DFT results

DD-PBE0 on HSE06 geometries predicts that an oxygen–gallium defect pair (O_i–Ga_In) in bixbyite In2O3 (charge +1, spin 1/2, on the In site with 6 O at a mean 2.19 Å, about C1 symmetry, nucleus: In with 5 O at 2.07 to 2.20 Å, 2.96 Å from the atom with the most spin) has a NQCC of ¹¹⁵In of -141 MHz and a spin-up minus spin-down electron count in the atom's Voronoi cell of 0.003 electrons.

PBEsol on HSE06 geometries predicts that Mn on Ga's site in InGaZnO4 [P2/m] (Ga and Zn ordered in rows, charge -1, spin 5/2, about Cs symmetry, nucleus: In with 6 O at 2.17 to 2.23 Å, 3.66 Å from the atom with the most spin) has a NQCC of ¹¹⁵In of 181 MHz and a spin-up minus spin-down electron count in the atom's Voronoi cell of 0.004 electrons.